| formula | symmetry | functional | net moment [μB/atom] |
|---|---|---|---|
| orthorhombic GeS | Pmc2₁, orthorhombic | r2SCAN+rVV10 | 0.00 |
| rhombohedral RbHf₃NbN₅ (rubidium hafnium niobium nitride) | R3m, rhombohedral | r²SCAN | 0.00 |
| tetragonal UNiBaKO₆ | P4/nmm, tetragonal | r2SCAN+U | 0.00 |
| A15 SnTa₃ | - | r²SCAN | 0.00 |